[r2SCAN meta-GGA] an O vacancy with added H near the interface of amorphous SiO2 on amorphous InGaZnO4, 3.1 Å into the amorphous InGaZnO4 from interface 2 (remark: one site in one model; a lower structure may be missing; the passivant doesn't stay bonded at the defect; an unsure charge correction; its depth differs with its charge; not checked against measurements): binding energy of H relative to a free H atom (positive if bound), Fermi level at the VBM of amorphous InGaZnO4 = 4.39 eV, E_bind of H (isolated-atom reference, positive = stable against loss of the atom), EF at mid-gap of amorphous InGaZnO4 = 3.64 eV
[HSE06 + one-dimensional multiphonon theory] gallium arsenide, Te_As–V_Ga center, overall spin moment 1 μB when the defect charge is -1, 0 μB when it is -2 (remark: from an extrapolated curve; other routes probably dominate; such values missed their lab check badly, and real capture can be far faster): electron-capture cross section of the -1 charge state at 300 K, direct multiphonon process = 1.8e-20 cm², electron-capture cross section of the -1 charge state at 150 K, direct multiphonon process = 4.2e-23 cm², electron-capture cross section of the -1 charge state at 450 K, direct multiphonon process = 2.3e-19 cm², electron capture coefficient Cn at 300 K by direct multiphonon capture, initial charge state -1 = 8.4e-13 cm³/s, activation energy of the electron capture cross-section near 300 K, charge state -1 = 0.19 eV
[RPBE//rev-vdW-DF2] N(CH3)2-precovered (3.9 nm⁻²), Si-terminated NbSi2(10-12) with adsorbed SiH3Cl, periodic surface cell of 1.53 square nanometres (remark: the same calculation in rev-vdW-DF2 missed its lab check on clean surfaces; an adsorbed state may be short-lived): binding energy to the surface (negative if bound) = 0.22 eV
[r2SCAN+rVV10] H/Si0.5Ge0.5(100)-p(2×2) (buckled dimers) at 13.1 H nm⁻², from the clean surface, in-plane supercell area: 1.23 nm2 (remark: a rebuilt layer, which a real surface needn't reach; one random arrangement of the alloy): mean QTAIM (Bader) atomic charge in the starting surface, surface Si subsequently bonded to 1 added H = 0.18 e, average Bader charge on surface Si atoms with 1 added H, after surface modification = 0.92 e, average bond length d_avg of unbroken back bonds to Ge and Si (pre-modification, surface Si that bonds to 1 added H) = 2.418 Å, post-modification mean length of intact back-bonds to Ge and Si at surface Si sites with 1 added H = 2.386 Å
[ωB97M-V//ωB97X-D3(BJ)] gas-phase ligand transfer PtH(CH3)(1,5-cod) + BH3 → PtH2(1,5-cod) + BH2CH3, cod: 1,5-cyclooctadiene (remark: not checked against measurements): ΔH‡ (298 K, singlet path, vs. separated reactants) = -20.8 kJ mol⁻¹
[DD-RSH-CAM] ceria (CeO2) (Fm-3m), point defect B_i (remark: a lower state may be missing; this method missed its lab check on levels): ZPL energy for hole capture by the +2 charge state = 3.00 eV, structural relaxation energy after a defect of charge +2 captures a hole = 0.89 eV, average phonon energy ⟨ħω⟩ for hole trapping at a defect of charge +2 = 73 meV, classical activation energy for non-radiative capture of a hole by the defect with charge +2 = 1.25 eV, PL band maximum ħω_max for radiative capture of a VBM hole in charge state +2 = 2.11 eV, emission FWHM at 300 K for hole capture in charge state +2 = 0.64 eV
[r2SCAN meta-GGA] hydrogen interstitial defect in amorphous In-Hf-Zn oxide of metal composition In:Hf:Zn = 3:1:2, charge +1, H bonded to an O whose Zn neighbours lie at 1.99, 2.14, 2.16 Å, next O at 2.05 Å from the H (remark: a learned potential made the glass; this method's wavenumbers just missed their lab check): harmonic O–H stretch wavenumber = 3653 cm⁻¹, O–H distance = 0.970 Å, Bader charge of the hydrogen atom = 0.56 e
[LAK on r2SCAN geometries] amorphous indium gallium oxide with an atomic In:Ga ratio of 2:1, O atom (bonded to 3 In; 3.14 Å from the defect) at an O vacancy (charge 0; the missing O was bonded to 2 In and 1 Ga; nearest metals In at 1.9 Å, In at 2.1 Å, Ga at 2.2 Å, In at 3.6 Å and In at 3.6 Å) (remark: such values missed their lab check; a learned potential made the glass; it may ionize in a larger cell): ¹⁷O quadrupole coupling C_Q (eQV_zz/h) = 5.53 MHz